Calculations on Al3B8 (Fmmm, #69) with r2SCAN yield a density of 2.85 g/cm³, an energy above competing phases of 53 meV/atom, a cohesive energy of 5.49 eV/atom and a states at Fermi level of 0.18 per eV per atom.
With r2SCAN, we obtain for CaIr2P2 (P3221, #154) a density of 9.06 g/cm³, an energy above competing phases of -28 meV/atom and a cohesive energy of 5.65 eV/atom.